Computed values

| formula | space group | system | theory | remark | result |
|---|---|---|---|---|---|
| NdMoO4Br | P-1 | self-trapped electron | r²SCAN | - | trapping energy 0.67 eV; level below conduction band 1.84 eV; distortion energy 1.17 eV; hopping barrier 0.47 eV |
| α-As2Te3 | C2/m | self-trapped hole | r²SCAN+rVV10 | no self-trapped carrier was found | trapping energy 0.00 eV |
| BaAgSeF | P4/nmm | self-trapped electron | r²SCAN | no self-trapped carrier was found | trapping energy 0.00 eV |
| rock-salt cadmium(II) oxide | - | self-localized electron | r²SCAN | no self-trapped carrier was found | trapping energy 0.00 eV |